(010)-oriented Ca5Mg4V6O24 surface in Fddd by DFT-r2SCAN → surface energy γ 1.42 J/m^2
Ca2Ni2O5 in Pbam by DFT-r2SCAN → elongation of the Wulff shape 1.04, flatness of the equilibrium crystal shape 1.2, weighted surface energy γ̄ (Wulff shape) 1.09 J/m^2, energy of formation for a particle 5 nanometres in size -1.893 eV atom⁻¹
Ba3Y2O5Cl2 in I4/mmm by DFT-HSE06 → calculated direct gap Eg^dir 5.21 eV
YOsIr in R-3m by DFT-r2SCAN → modulus of rigidity 74 GPa, modulus of elasticity 200 GPa
Ti3Cu4Sn4 in I-42m by r2SCANh → magnetic moment per atom 0.00 μ_B/atom
MoSn16Ge15Si31As in P1 by DFT-r2SCAN → formation energy with respect to competing phases 167 meV atom⁻¹, atomization energy per atom 3.98 eV atom⁻¹
Hf2TiS6 in P-3m1 by r2SCAN+D4 → enthalpy of formation -1.70 eV atom⁻¹
Mg2AlNbO6 in R3 by DFT (LDA) → modulus of rigidity 93 GPa, modulus of elasticity 239 GPa
Na2TlVO4 in I-42m by DFT-HSE06 → calculated direct gap Eg^dir 4.44 eV
Li2Mg2W2O9 in P-3c1 by DFT-r2SCAN → B0 98 GPa
PbIn15O24 in P1 by DFT-HSE06 → magnetic moment per atom 0.00 μ_B/atom
W2Ni2B2H in Amm2, non-spin-polarized by DFT-r2SCAN → density 13.05 g cm⁻³, atomization energy per atom 5.89 eV atom⁻¹, density of states at the Fermi energy 0.424 per eV per atom